DFT results

At the r²SCAN+rVV10 level, the reaction Sc* + 3 F* + en(g) → Sc vacancy + ScF3(en)(g) (en = ethylenediamine) at a top Sc atom (originally bonded to 5 F) on fivefold site on the (100) surface of ScF₃ (cell area 1.62 nm²) (remark: not checked against measurements; includes a rearrangement of the surface; the vacancy's form may be peculiar to r2SCAN+rVV10) shows a total reaction energy per atom removed of 3.21 eV.

According to detailed balance with unit sticking on rev-vdW-DF2, Co(CO)₃(NO)/CoSi₂(110) with mixed Co/Si termination (remark: this method missed its lab check on binding energies; a bond is so stretched that an adsorbate may be little more than its pieces; a ligand is bound by another atom than usual) has a log10(k_des/s⁻¹) at 200 °C of -6.1, a log10(k_des/s⁻¹) at 300 °C of -1.7 and a log10(k_des/s⁻¹) at 400 °C of 1.3.

At the r2SCAN meta-GGA level, a Cl interstitial defect (Clᵢ) in TaN in P6̄m2, No. 187 (Cl on the N site with the host atom pushed off it, p(HCl) = p(H₂) = 1 bar, assuming no compound formation) (remark: not checked against measurements; the small cell strains the interstitial, raising its energy) shows a log10 of the chlorine solubility (atoms per host atom) at 100 °C of -142.1, a log10 of the chlorine solubility (atoms per host atom) at 400 °C of -81.1 and a log10 of the chlorine solubility (atoms per host atom) at 800 °C of -52.7.

At the B3LYP-D4/C-PCM level, the second intermediate in the aqueous cleavage of the Si-Ge bond of Si(GeH3)(OH)2-GeH3 (a cluster model of SiGe) by HF2⁻ (6 further explicit waters, etchant at 1 mol/L, associative path; at this point: with the bond broken and a new group on the center) shows a length of the Si–Ge bond to the leaving group of 4.188 Å, a new Si–F bond length of 1.626 Å and a bond angle between the newly attached and departing groups of 148 degrees.

At the r2SCAN meta-GGA level, an nitrogen vacancy with O added, close to the interface between SiO₂ and Si₃N₄ (within non-crystalline Si₃N₄, 1.8 Å from interface no. 1) (remark: one site in one model; the same calculation in HSE06 missed its lab check) shows a trap energy E_T − E_V for the +1/-1 transition, with respect to the a-Si₃N₄ valence band of 1.81 eV.

At the rev-vdW-DF2//r²SCAN+rVV10 level, the reaction O-H* + O-Zr(C5H5)(NMe2)2* → (O)2Zr(C5H5)(NMe2)* + HNMe2 (later ligand exchange; following O-H* + ZrCp(NMe2)3 → O-Zr(C5H5)(NMe2)2* + HNMe2; the grafted Zr is bonded to one O and one OH of the surface) on hydroxyl-terminated hexagonal La₂O₃(0001) with a surface OH density of 10.0 nm⁻² (surface supercell of 1.20 nm²) (remark: r2SCAN+rVV10 missed its lab check on barriers; may be largely strain; other bonds change too; the path ends above the lowest product, and the step's own rise may be far lower) shows a max(E_j − E_i) over all states i and later states j of the reaction path, including the desorbed state of 0.56 eV.

At the TASK level, a missing oxygen atom near the interface of o-HfO₂(100) on a-Al₂O₃ (interface 2, 2.8 Å deep in orthorhombic HfO₂, Hf coordination 4) (remark: one site in one model; the same calculation in HSE06 missed its lab check) shows a thermodynamic transition level (0/-1) with respect to the valence band maximum of orthorhombic HfO₂ of 4.90 eV and a thermodynamic transition level (-1/-2) with respect to the valence band maximum of orthorhombic HfO₂ of 5.38 eV.

At the HSE06 on r²SCAN+rVV10 geometries level, zinc blende GaN with Sr on 25% of the cation sites and Ti on 25% of the cation sites (stress-free, one quasi-random Ga24Sr12Ti12N48 cell) (remark: not checked against measurements) shows an energy above the wurtzite phase of 136.3 meV per formula unit.

According to r2SCAN meta-GGA, N substituting for C at the 90° C-core basal Shockley partial in SiC in P6₃mc, No. 186 (4H polytype, Burgers vector 1/3⟨1-100⟩, line along ⟨11-20⟩, glide plane (0001), core structure: glide set, with the single-period reconstruction, one defect per 12.3 Å of line) has a distance between nitrogen and its closest atom in the bulk, charge +1 of 1.91 Å and a net charge on the nitrogen atom from Löwdin population analysis, for the bulk defect with total charge +1 of -0.87 e.

According to r²SCAN + Landauer transport, the Sn-decorated Σ3(112)/[11̄0] STGB in fcc-Ir (on Ir sites, solute coverage 1.38 atoms/nm²) (remark: this method missed its lab check on pure metals' clean boundaries; may not be converged) has an increase in resistance-area product over the clean boundary of 0.067 fΩ m², a specific resistance (resistance × area) of 0.642 fΩ m², an average reflection probability R of 56.1 % and an areal Landauer conductance of 0.8744 ×10¹⁵ S/m².

At the HISS level, Al-site Be (Be(Al)) in α-Al₂O₃ in R3̄c, No. 167 (spin-polarized, total moment 1 μB at charge state 0 and 0 μB at charge state -1) (remark: such values missed their lab check) shows a reorganisation energy λ for q = 0, starting at the q = -1 equilibrium geometry of 1.55 eV, a mean number of phonons emitted (Huang–Rhys factor) on relaxing in charge state 0 from the charge -1 geometry of 22, a 1D effective phonon energy ħΩ, charge 0, 0/-1 CCD of 62 meV, a reorganisation energy λ for q = -1, starting at the q = 0 equilibrium geometry of 1.70 eV, a mean number of phonons emitted (Huang–Rhys factor) on relaxing in charge state -1 from the charge 0 geometry of 23 and a 1D effective phonon energy ħΩ, charge -1, 0/-1 CCD of 67 meV.

At the harmonic transition-state theory on r²SCAN+rVV10//rev-vdW-DF2 level, the reaction Hf(NH2)Cp2Cl2* → HfCp2Cl2* + NH2* on Hf/N-terminated HfN(100) (remark: the same calculation in rev-vdW-DF2 missed its lab check on barriers) shows a common logarithm of the rate constant of the back reaction in s⁻¹ per site, at 300 °C and unit coverages of 7.1.

At the r²SCAN+rVV10 level, the band of the bend of GeH bonded to Ge and two Si (2 modes per cell) at the reacting site before the step Si-H* + HfCl4 → Si-HfCl3* + HCl on dimerized 2×1 (100) surface of Si₀.₅Ge₀.₅ with one hydrogen atom chemisorbed on each dimer atom (simulation cell of 1.2 nm²) (remark: not checked against measurements; one random arrangement of the alloy) shows an integrated IR absorption intensity per cell, polarised along the surface normal of 0.3 km/mol.

At the r2SCAN meta-GGA level, a free-standing 0.2 nm thick (112) film of Pt2Si in I4/mmm (1 atomic layer, 300 K, current along [11-1]) (remark: not checked against measurements) shows a ballistic Landauer conductance per unit width at μ − E_F = -0.2 eV of 2.38 G₀/nm, a ballistic Landauer conductance per unit width at μ − E_F = -0.1 eV of 2.52 G₀/nm, a ballistic Landauer conductance per unit width at μ − E_F = +0.1 eV of 2.86 G₀/nm and a ballistic Landauer conductance per unit width at μ − E_F = +0.2 eV of 3.09 G₀/nm.

According to harmonic transition-state theory on r²SCAN+rVV10//rev-vdW-DF2, the elementary step H₂O₂* → OOH* + H* on EtCp-covered Mo(110) (2.3 EtCp nm⁻²) (A = 1.75 nm²) (remark: the same calculation in rev-vdW-DF2 missed its lab check on clean surfaces' barriers; an adsorbed state may be short-lived; only an estimate, as no saddle converged; may be too fast, as any rise to the separated fragments isn't counted) has a base-10 logarithm of the forward reaction rate constant in s⁻¹ at 200 °C of 13.0, a base-10 logarithm of the forward reaction rate constant in s⁻¹ at 300 °C of 13.1 and a base-10 logarithm of the forward reaction rate constant in s⁻¹ at 400 °C of 13.1.

According to HSE06 hybrid DFT, B-site Co (Co(B)) in BN in F4̄3m, No. 216 (spin-polarized, total moment 1 μB at charge state +1 and 2 μB at charge state 0) (remark: the carrier changes its orbital on the way; such barriers missed their lab check, and real ones can be far lower) has a nonradiative hole capture barrier in the Marcus approximation, charge state 0 before capture of 0.13 eV.